When Ge2SiN4 (R3m, no. 160) is calculated with PET-OMAD-S (machine-learned potential), the volume is 9.4 Å³ per atom.

When ordered In0.2Ga0.8As (Imm2, no. 44) is calculated with SevenNet-l3i5 (machine-learned potential), the volume is 24.9 Å³ per atom.

When ordered Mg0.5Zn0.5Te (P-4m2, no. 115) is calculated with PBE+D3, the volume is 30.8 Å³ per atom.

We ran PET-OMat-S (machine-learned potential) on In4NP2Sb (P-4m2, no. 115) and found that its volume is 25.5 Å³ per atom.

We ran GGA-PBE on the V-Ag compound VAg3 (Pm-3m, no. 221) and found that its volume is 17.7 Å³ per atom.

We ran SevenNet-l3i5 (machine-learned potential) on the tantalum titanium oxide TaTiO4 (Cmmm, no. 65) and found that its volume is 11.5 Å³ per atom.

We ran PET-OMAD-S (machine-learned potential) on ordered Ga0.75Al0.25N (Cm, no. 8) (+1.2% [001] uniaxial strain) and found that its volume is 11.2 Å³ per atom.

When SnSi4Ge5 (Imm2) is calculated with r²SCAN, the volume is 22.6 Å³ per atom.

When the niobium cobalt boride Nb6Co11B5 (C2/m, no. 12) is calculated with GGA-PBE, the volume is 11.6 Å³ per atom.

We ran MACE-MPA-0+D3(BJ) (machine-learned potential) on ordered PbHf0.5Ti0.5O3 (P4mm, no. 99) (+1% [001] uniaxial strain) and found that its volume is 13.7 Å³ per atom.

When ordered In0.5Al0.5P (P3m1, no. 156) is calculated with GGA-PBEsol, the volume is 22.8 Å³ per atom.

We ran optB88-vdW on NbMo2TaS8 (Imm2) and found that its volume is 19.2 Å³ per atom.